First-principles data

tetragonal Sc₃Ru₂Ni (P4/mmm) was studied in r2SCAN, where its mean atomic volume equals 16.1 Å³ per atom.
Within HISS, the (100) surface of NaFeF3 (Pnma) (8.5 Å film) is found to have a max. atomic spin moment ms of 3.605 μ_B.
tetragonal Ti₂MoGe₂ (P4/mbm) was studied in HSE06, where its calculated bandgap equals 0.00 eV.
A neutral Sn-on-Mn antisite defect in cubic TiMnIrSn (F4̄3m) (32-atom cell, from the pure elements) was studied in r2SCAN (remark: doubtful: the cells may be in different spin or electronic states, so their differences needn't come from the stated change), where its ΔEf equals 3.99 eV.
orthorhombic Ta₆Mo₃W₂Co (Immm) was studied in PBEsol, where its bulk modulus equals 250 GPa.
The (101̄0) surface of hexagonal SnGe (P6₃mc) (7.5 Å film, hydrogen-capped) was studied in LDA, where its electron affinity (EA) equals 3.95 eV.
W on the Zr site in monoclinic ZrO₂ (1 in 8) was studied in PBEsol, where its total magnetization of the cell equals 2 μ_B.
trigonal Cd₂SnS₂Se (P3m1) was studied in HISS, where its calculated bandgap equals 0.65 eV.
orthorhombic Sr₃SSe₂ (Immm) was studied in rSCAN (remark: doubtful: it includes the strain energy of another functional's geometry), where its formation enthalpy equals -2.38 eV per atom.
The (010) surface of monoclinic Ca₂LaTaO₆ (C2/m) (8.8 Å film) was studied in HSE06 (remark: doubtful: the cells may differ in a second way, such as a distortion that only some of them made, so their differences needn't come from the stated change), where its electron affinity (EA) equals 3.25 eV.
The (101) surface of Y4ScCu5 (P4/mmm) (13.3 Å film) was studied in r2SCAN, where its vacuum work function equals 3.41 eV.
Within LDA, the (112̄0) surface of rhombohedral Cr₂AlC (R3̄m) (7.0 Å film) is found to have a vacuum work function of 3.96 eV.
A neutral Ir-on-In antisite defect in tetragonal ZrIr₂In (P4/mmm) (32-atom cell) was studied in r2SCAN, where its DOS within ~0.4 eV of EF equals 0.330 states/eV per atom.
Within GW (G0W0 from HSE06), rhombohedral NaAl₂TaO₆ (R3̄) is found to have a calculated bandgap of 7.22 eV.
The (110) surface of tetragonal Zr₂NbAg (P4/mmm) (9.6 Å film) was studied in r2SCAN+D3(BJ), where its vacuum work function equals 4.07 eV.
Within r2SCAN, the (100) surface of tetragonal CoPt₄Ni₄ (I4/mmm) (15.8 Å film) is found to have a vacuum work function of 4.77 eV.
Within PBEsol, Si on the P site (10-fold site) in monoclinic Cs₃RbCu₂P₂ (Pm) (1 in 8) is found to have a total magnetization of the cell of 1 μ_B and a max. atomic spin moment ms of 0.164 μ_B.
Within HSE06, the (110) surface of tetragonal SrSiAs₂ (I4̄2d) (5.0 Å film) is found to have an avg. NN distance rNN of 2.466 angstrom, a slab thickness between the outermost nuclei of 3.618 angstrom and a shortest interatomic distance d_min of 2.206 angstrom.
The (001) surface of orthorhombic Ba₃Sr (Cmcm) (13.7 Å film) was studied in r2SCAN, where its avg. NN distance rNN equals 4.239 angstrom, its slab thickness between the outermost nuclei equals 10.52 angstrom and its shortest interatomic distance d_min equals 4.202 angstrom.
Within LDA, Sn substituting for Bi in β-CsBiS2 (P21/c) (1 in 8) is found to have a calculated maximum bandgap in the neighbourhood of the Fermi energy of 0.718 eV and a calculated occupied-unoccupied gap of 0.000 eV. Experimentally, undoped CsBiS2 (β, CsSbS2 type, P21/c) has a band gap of 1.43 eV.
tetragonal Ta₅Te₂ (I4/mmm) was studied in rev-vdW-DF2, where its DOS within ~0.2 eV of EF equals 0.727 states/eV per atom.
hexagonal K₂NaBi (P6₃/mmc) was studied in HISS, where its calculated direct band gap equals 0.624 eV.
Within HSE06, tetragonal Mn₄FePtNi₄ (P4mm) is found to have a DOS within ~0.2 eV of EF of 0.168 states/eV per atom, a spin polarisation of the electronic states near the Fermi level of 31.68 % and a max. atomic spin moment ms of 3.947 μ_B.
Within PBEsol, Au on the Ag site in hexagonal La₂PdAgGe₂ (P6̄m2) (11.1% Au) (remark: doubtful: the cells may differ in a second way, such as a distortion that only some of them made, so their differences needn't come from the stated change) is found to have a DOS within ~0.4 eV of EF of 0.716 states/eV per atom.